DFT results

[strained cells' stresses (r²SCAN)] Ga₂GeS [I4̄2d], temperature: 900, bands: hse06, carriers: electrons, doping: 19: AMSET input longitudinal modulus = 116 GPa
[r2SCAN meta-GGA] Sc₄GaS₃ [C2/m]: bulk resistivity at room temperature = 35.5 micro-ohm cm
[r2SCAN meta-GGA] NbNi2B2 [I4/mmm]: compression modulus = 284 GPa
[r2SCAN meta-GGA] Ag₂PbO₂ (silver plumbite) [C2/c]: magnetization M = 0.00 μ_B/atom
[r2SCAN meta-GGA] LiAsTeO6 [P-31c]: shear modulus = 42 GPa, modulus of elasticity = 108 GPa
[r2SCAN meta-GGA] Er₅Ge₃C [P6₃/mcm]: average interband ε2 from 800 to 2500 nm = 21.4, mean absorption cross section per unit volume of a small sphere in water at wavelengths from 700 to 1350 nm = 6.2 μm² per μm³, mean absorption cross section per unit volume of a small sphere in water at wavelengths from 400 to 700 nm = 14.8 μm² per μm³
[r2SCAN meta-GGA] MgNb₂N₃ [P6₃/mcm]: shear modulus = 204 GPa, modulus of elasticity = 492 GPa
[r2SCAN meta-GGA] Pd4InGe [Pnma]: D_calc = 10.56 g/cc, decomposition energy (negative if stable) = 30 meV atom⁻¹, cohesive energy per atom = 4.29 eV per atom, total density of states (TDOS) at EF = 0.35 per eV per atom
[r2SCAN meta-GGA] NiAl₂(314) slab [I4/mmm], treated as non-magnetic: surface energy = 1.80 J m⁻²
[r²SCAN+rVV10] BaAg(102) slab [Pnma]: E_vac − EF = 2.55 eV
[r2SCAN meta-GGA] Sc₂Zr₃Ge₄ [P2₁/c]: D_calc = 6.13 g/cc, decomposition energy (negative if stable) = 24 meV atom⁻¹, cohesive energy per atom = 5.42 eV per atom, total density of states (TDOS) at EF = 0.59 per eV per atom
[AMSET without the carriers' screening of phonons (r²SCAN's bands fitted to HSE06's, with spin-orbit coupling)] CaCd₂Se₃ [Imm2]: ratio of POP to total scattering rate for electrons in the pristine crystal at T = 900 K = 94 %, ratio of the maximum n-type power factor along the best axis to the worst-axis power factor at the same carrier concentration (AMSET, 900 K) = 1.4, maximum n-type power factor along the best axis at 900 K (AMSET) = 4.7 μW/(cm K²), electrical conductivity at an electron concentration of 10¹⁹ cm⁻³ and 900 K (AMSET) = 48 S/cm, electron mobility at n = 10¹⁹ cm⁻³ and 900 K (AMSET) = 30 cm² V⁻¹ s⁻¹
[HSE06 hybrid DFT] TlBS₂ [R3̄c]: computed energy gap = 2.58 eV
[r2SCAN meta-GGA] ordered Hf₀.₅Zr₀.₅C [P4/mmm]: rms group velocity of electrons at the Fermi energy = 6.45 10⁵ m/s
[r2SCAN meta-GGA] anti-CdI2-type dititanium monoxide: magnetization M = 0.00 μ_B/atom
[r2SCAN meta-GGA] Al₂MoO₆ [P4₂/mnm]: D_calc = 4.74 g/cc, decomposition energy (negative if stable) = 58 meV atom⁻¹, cohesive energy per atom = 6.03 eV per atom